{"formula": "monoclinic C4CaMg(010)", "sg": "Cm, no. 8", "case": "slab thickness = 3.7 Å", "xc": "PBE", "electron affinity [eV]": 3.49}
{"formula": "trigonal C2SiTi(11-20)", "sg": "P3m1, no. 156", "case": "slab thickness = 6.5 Å", "xc": "HSE06", "electron affinity [eV]": 2.99}